With HSE12, we obtain for a 2D sheet of In1 S1 Sb1 Se2 (remark: doubtful) an electron affinity (EA) of 4.37 eV.
Calculations on Al3 Hf1 Zr1 (space group C2, No. 5) with r²SCAN yield an average volume per atom of 18.2 Å³ per atom.